Computed values

Task: estimate the HSE06 on r2SCAN geometries result for an O atom (bonded to 4 Ga; 3.44 Å from the defect) at interstitial H (charge +1; as a hydroxyl; nearest metals Ga at 2.4 Å, Ga at 2.5 Å, In at 3.0 Å, Ga at 3.2 Å and Ga at 3.3 Å) in a-In-Ga-O (cation ratio In:Ga = 1:2) (remark: such values missed their lab check; a learned potential made the glass; includes a lasting rearrangement of the glass).
Answer: ¹⁷O quadrupolar coupling constant C_Q 3.20 MHz

Task: estimate the r2SCAN+rVV10 result for a single Pt adatom on Si(100)-(2×1):Cl (1 Cl per Si dimer atom) (remark: this method missed its lab check on metal adatoms; one such structure, met by chance).
Answer: E_ads (free-atom reference) after it has entered or rearranged the surface -5.421 eV

Task: estimate the rev-vdW-DF2 result for the N interstitial embedded within the layer of free-standing monolayer InSe (remark: not checked against measurements).
Answer: binding energy of the free neutral atom to the sheet (positive if bound) 2.47 eV

Task: estimate the HSE06 result for Te substituting for S in CdI2-type hafnium disulfide.
Answer: nearest-neighbor Te-S distance (charge state +4) 2.42 angstrom, displacement of Te from the lattice site in charge state +4 1.30 angstrom, nearest-neighbor Te-Hf distance (charge state 0) 2.85 angstrom and displacement of Te from the lattice site in charge state 0 0.37 angstrom

Task: estimate the RPBE//rev-vdW-DF2 result for the bond scission of adsorbed MoOF4 that gives MoOF3* and F* on molybdenum (321) (remark: it probably has a faster way to split; no saddle, as the path falls straight to the products; further bonds break past the saddle).
Answer: peak energy of the proposed reaction pathway with respect to the adsorbed reactant 0.10 eV and E_max of the proposed path vs. gas-phase reactant -2.64 eV

Q: What does optB88-vdW//rev-vdW-DF2 give for Si3H8_ad on the mixed Co–Si termination of CoSi(100) already covered by Si adatoms at an areal density of 13.7 nm⁻² (1.17 nm² cell) (remark: the same calculation in rev-vdW-DF2 missed its lab check on clean surfaces)?
A: The binding energy to the surface (negative if bound) is -0.68 eV.

Task: estimate the PBEsol ΔSCF on HSE06 geometries result for a Si atom (bonded to 3 O at 1.60 to 1.66 Å and 1 Si at 2.38 Å; 1.4 Å from the defect's centre; 1.4 Å into the amorphous SiO2 from the interface) at an O vacancy (charge 0; 1.9 Å into the amorphous SiO2 from the interface) in a stack of m-HfO2(001)/a-SiO2 heterostructure (remark: atoms' shifts narrowly missed their lab check; one small model of the interface; the frozen core made Si's shifts 12% too large in test molecules).
Answer: ΔE_B(Si 2p) relative to the same atom in the defect-free system -0.50 eV, initial-state Si 2p binding energy shift relative to the same atom in the defect-free structure -0.03 eV and core-hole screening contribution to the Si 2p shift with respect to the same atom in the absence of the defect -0.47 eV

Q: What does r2SCAN+rVV10 give for a shorted capacitor of wurtzite Al0.86B0.14N (0001) between V-ended VN(111) electrodes (8 cation planes thick, ordered alloy with zigzag chains of the rarer cation, rock-salt VN strained to fit the film, single domain, at the interface that the polarization points toward) (remark: not checked against measurements; an interface reacted; the film reconstructed here)?
A: The interfacial N–V contact density (N in the film, V in the electrode) is 5.4 per nm², the min. contact length (film N to electrode V) is 2.02 angstrom, the average N–V contact length (N in the film, V in the electrode) is 2.06 angstrom, the interfacial Al–V contact density (Al in the film, V in the electrode) is 21.5 per nm², the min. contact length (film Al to electrode V) is 2.63 angstrom and the average Al–V contact length (Al in the film, V in the electrode) is 2.86 angstrom.